At the r²SCAN level, L12 HfAl3 in Pm-3m shows a √⟨u²⟩ per Cartesian component for Hf at 0 K of 0.029 angstrom and a √⟨u²⟩ per Cartesian component for Al at 0 K of 0.051 angstrom.
At the r²SCAN+rVV10 level, Ag2CuTaTe4 in P-42m shows an energy above the ground-state hull of 0.0 meV/atom, a cohesive energy of 3.85 eV/atom, a volumetric mass density of 6.79 g/cm3 and a heat of formation with spin-orbit effects included of -0.242 eV/atom.